DFT results

PBEsol gives (La, Ga) co-substituted perovskite BaTiO3 (2 La on Ba sites and 2 Ga on Ti sites per 8 formula units) (Cm (No. 8), single SQS cell at zero stress, a ≤ b ≤ c in the pseudocubic setting) (remark: the same calculation in PBEsol on the r2SCAN+rVV10 structure missed its lab check) an ε∞ along a of 6.01, a high-frequency relative permittivity ε∞ in the b direction of 5.89 and an optical permittivity ε∞ along c of 5.89.